initially bare Mo(110), then modified (added H: 7.2 per nm²), recoil ejection of Mo from the surface, kick along the outward normal to the Mo atom, which has 10 Mo-Mo and 2 Mo-H bonds to the surface and lies 1.11 Å below the highest atom, 0.84 nm² cell at 0 K, one trajectory after a recoil of 8.211 eV by r²SCAN molecular dynamics → force on molybdenum directed back towards the surface at 139.39 fs 0.88 eV/Å, force on molybdenum directed back towards the surface at 178.99 fs 0.40 eV/Å
an As dangling bond (backed by one Al, one Ga and one In) with added O near the interface of Al2O3 on As-terminated In0.5Ga0.5As(001), 0.8 Å into the In0.5Ga0.5As from interface 2, the lower As-terminated (001) face of In0.5Ga0.5As against Al2O3 by r2SCAN (remark: one site in one model; a metastable level in HSE06; a lower structure may be missing; the passivant also bonds to other atoms; the same calculation in HSE06 missed its lab check) → defect transition level (0/-1) above E_V of In₀.₅Ga₀.₅As 0.09 eV
interstitial oxygen in amorphous indium zinc oxide (In:Zn = 1:1), defect charge state -1, O forming 2.10, 2.12 and 2.13 Å bonds with In by r2SCAN (remark: a learned potential made the glass) → QTAIM charge of that O atom -1.15 e
monoclinic hafnium(IV) oxide, C–vacancy complex (C_O–V_O), on O bonded to 3 Hf at 2.08 Å on average and O bonded to 3 Hf at 2.08 Å on average, magnetization 1 μB per cell at charge +3 and 0 μB per cell at charge +2, not the lowest-energy form at charge +2 by r2SCAN (remark: it has rearranged away from the named sites; one charge is never the lowest (negative U); such barriers missed their lab check, and real ones can be far lower) → ΔE_b for electron capture, q = +3 (classical, from potential energy curves along the configuration coordinate) 0.81 eV, Marcus barrier for electron capture in charge state +3 0.40 eV
AgCl surface with (100) orientation, reaction Ag(py)* + Cl* → Ag vacancy + AgCl(py)(g) (py = pyridine) at a top Ag atom (originally bonded to 4 Cl), surface unit cell of 1.81 nm² by HSE06-D3(BJ)//r²SCAN+rVV10 (remark: not checked against measurements; the whole slab distorted, so it may not be the real surface) → ΔE_des of the etch product 2.34 eV
amorphous Ga-Zn oxide (Ga:Zn = 1:1), Zn atom (neighbours O at 1.93, 1.95, 1.95 and 2.06 Å; nearest metal Ga at 2.88 Å; 2.94 Å from the defect) at interstitial H (charge +1; as a hydroxyl; nearest metals Ga at 2.4 Å, Zn at 2.6 Å, Zn at 2.9 Å, Ga at 3.2 Å and Zn at 3.2 Å) by r²SCAN ΔSCF (remark: not checked against measurements; a learned potential made the glass; includes a lasting rearrangement of the glass; without the cell's charged background, about 0.2 eV higher per unit of positive charge) → Zn 2p chemical shift in binding energy, referenced to the average of all Zn sites in the defect-free film 0.19 eV
aluminium nitride, B–Sc complex (B_Al–Sc_Al), charge -1, spin 1/2, about C1 symmetry, nucleus: N with 1 B at 1.55 Å, 2 Al at 1.91 to 1.93 Å and 1 Sc at 2.11 Å, 2.11 Å from the atom with the most spin by DD-PBE0 on HSE06 geometries → isotropic part of the nitrogen-14 hyperfine tensor 25.1 MHz, dipolar hyperfine coupling T of ¹⁴N (A∥ = A_iso + 2T) 1.71 MHz, C_Q(¹⁴N) -1.67 MHz, N↑ − N↓ in the atom's Voronoi cell 0.054 electrons
ordered Hf₀.₅Zr₀.₅O₂ (Pc), oxygen–zirconium divacancy (V_O–V_Zr), at an O site coordinated by 2 Hf and 1 Zr (mean distance 2.11 Å), magnetic moment 1 μB in charge state +1 and 0 μB in charge state 0, metastable configuration in charge state 0 by DD-r²SCAN (remark: such values missed their lab check) → reorganisation energy λ for q = +1, starting at the q = 0 equilibrium geometry 1.56 eV, Huang–Rhys factor for lattice relaxation after the charge-state change 0 → +1, evaluated in charge state +1 39, ħω_eff, charge state q = +1, along the +1/0 configuration coordinate 36 meV, reorganisation energy λ for q = 0, starting at the q = +1 equilibrium geometry 1.65 eV, Huang–Rhys factor for lattice relaxation after the charge-state change +1 → 0, evaluated in charge state 0 38, ħω_eff, charge state q = 0, along the +1/0 configuration coordinate 39 meV
gaseous CuCp(OH), name: (cyclopentadienyl)(hydroxo)copper by binary-encounter-Bethe (BEB) theory on G0W0 levels//ωB97X-D3(BJ) (remark: not checked against measurements) → electron-impact ionisation rate coefficient for Maxwellian electrons at kT = 2 eV 4.9e-16 m³/s, electron-impact ionisation rate coefficient for Maxwellian electrons at kT = 3 eV 3.5e-15 m³/s, electron-impact ionisation rate coefficient for Maxwellian electrons at kT = 5 eV 2.1e-14 m³/s, electron-impact ionisation rate coefficient for Maxwellian electrons at kT = 10 eV 1.1e-13 m³/s
In-Ga-O in the amorphous phase (In:Ga at. ratio 3:1), O atom (bonded to 2 In and 1 Ga; 3.41 Å from the defect) at two interstitial H from a split H2 (charge 0; as one H on metal and a hydroxyl; the metals nearest to either H are In at 1.9 Å, In at 2.4 Å, Ga at 2.4 Å, In at 2.5 Å and In at 2.9 Å) by LAK on r²SCAN geometries (remark: such values missed their lab check; a learned potential made the glass) → oxygen-17 quadrupolar coupling C_Q 4.66 MHz
gallium mononitride, Mn–Be complex (Mn_Ga–Beᵢ), charge +2, Cs symmetry, local vibrational mode: the 4th highest of 7, mostly of atoms other than the defect's Be, in a phonon gap by r2SCAN (remark: its lab check passed, but had no case like this) → ω_harm 497 1/cm
Rh self-adatom on Rh(111) in the presence of 0.25 ML S by transition-state theory on PBEsol (remark: not checked against measurements; the search for paths was incomplete; the added element's arrangement is assumed; the prefactor is assumed, and may be tenfold off) → hop frequency per pathway in the easiest direction at 25 °C 610 s⁻¹, hop frequency per pathway in the easiest direction at 100 °C 79000 s⁻¹, hop frequency per pathway in the easiest direction at 250 °C 2.2e+07 s⁻¹, hop frequency per pathway in the easiest direction at 400 °C 5.2e+08 s⁻¹